Calculated properties

formula & space group & functional & result \\
\hline
monoclinic CaGa₂O₄ & - & r2SCAN + SOC & SOC-corrected r2SCAN band gap 3.79 eV \\
Cu3Ag17 & P1 & DFT-r2SCAN & mean Bader basin volume V_Bader of Cu 13.4 Å3; mean Bader basin volume V_Bader of Ag 17.0 Å3 \\
orthorhombic ZnCrN₂ & Pna2₁, #33 & DFT-r2SCAN & net magnetic moment μ 0.50 μB/atom \\
Ti2PdPt9 & P4/mmm & DFT-r2SCAN & D(E_F) 0.76 per eV per atom \\
ScMoGa & Imma & DFT-r2SCAN & single-crystal elastic constant C11 261 GPa; single-crystal elastic constant C12 70.9 GPa; single-crystal elastic constant C13 104 GPa; single-crystal elastic constant C22 206 GPa; single-crystal elastic constant C23 102 GPa; single-crystal elastic constant C33 212 GPa \\
monoclinic penkvilksite (Na₂TiSi₄O₁₁·2H₂O) & - & DFT-r2SCAN & m*_DOS (electrons) 28 m0; N_C (300 K) 3.7e+21 cm^-3; energy separation to the next conduction band 0.00 eV; effective mass of a hole (m*_h) 13 m0; hole DOS mass m_dh 17 m0; effective density of states in the valence band at 300 K 1.7e+21 cm^-3 \\
Na5PuO6 & C2/m & r2SCAN+U & hull distance 0.0 meV/atom; mass density 4.94 g/cm3 \\
rhombohedral pyrochlore La₃Zn₂Sb₃O₁₄ & - & r2SCAN + SOC & valence-band spin-splitting energy 0.00 meV; valence-band spin-splitting coefficient α 0.00 eV Å; spin splitting Δ_CB 0.00 meV; conduction-band spin-splitting constant α 0.00 eV Å \\